DFT results

HSE run on monoclinic HfO2 [P21/c], interstitial Ag, in the lowest form on its migration path (remark: a rival form or path lies close; the supercell may bias an open shell's anisotropy; not checked against measurements) finished: minimum principal component of the elastic dipole tensor, charge state +2, Fermi level at the valence band maximum (positive for expansion) = 7.1 eV, middle principal elastic dipole moment at charge +2, Fermi level at VBM (sign convention: positive expands the crystal) = 18.0 eV, largest principal value of the elastic dipole tensor in charge state +2 with the Fermi level at the VBM (positive for lattice expansion) = 20.6 eV
scalar-relativistic r2SCAN run on isolated In⁰–Ba⁰ atom pair, energetically most favorable electronic state identified finished: energy of the second-lowest electron configuration found relative to the lowest at r = 0.35 Å = 0.28 eV, energy of the second-lowest electron configuration found relative to the lowest at r = 0.4 Å = 0.99 eV, energy of the second-lowest electron configuration found relative to the lowest at r = 0.7 Å = 0.29 eV, energy of the second-lowest electron configuration found relative to the lowest at r = 0.8 Å = 0.17 eV, energy of the second-lowest electron configuration found relative to the lowest at r = 0.9 Å = 0.26 eV, energy of the second-lowest electron configuration found relative to the lowest at r = 1 Å = 0.24 eV
ωB97M-V/C-PCM//B3LYP-D4 run on Si-O scission by HF with HCl (aqueous, SiO2 modeled as the cluster Si(OSiH3)(OH)2-OSiH3), associative mechanism, 3 additional explicit waters, preformed etchant complex at 1 mol/L (remark: this method missed its lab check) finished: ΔG(separated reactants → product complex) at 25 °C = 11.5 kJ/mol
ωB97X-D3(BJ) run on gaseous Ge(vinyl)⁻, triplet, anion of: vinylgermanium finished: E_ZPE = 1.091 eV, harmonic frequency of the softest vibrational mode = 250 cm-1, highest harmonic frequency = 3158 cm-1